MoO2(acac)2 adsorbed on Mo(321) precovered with 5.4 CH3 per nm², 1.67 nm² cell, acac: acetylacetonate by rev-vdW-DF2 (remark: the layer rearranges into a higher form than its reference, and a lower one may exist; the search may have missed a lower arrangement of the layer) -> length of the longest C-O bond within the adsorbed species 1.39 Å